| formula | symmetry | functional | result |
|---|---|---|---|
| HfMnCo2Ir2Al2 | P-4m2 | DFT (r2SCAN) | nearest neighbours (Co–Al) 2.57 Å; nearest neighbours (Mn–Co) 2.57 Å; nearest neighbours (Ir–Al) 2.58 Å; nearest neighbours (Mn–Ir) 2.58 Å; nearest neighbours (Hf–Ir) 2.65 Å |
| CaNi3Al2 | P6/mmm | DFT (r2SCAN) | interband ε2 (3 eV) 5.0; interband ε2 (5 eV) 4.6 |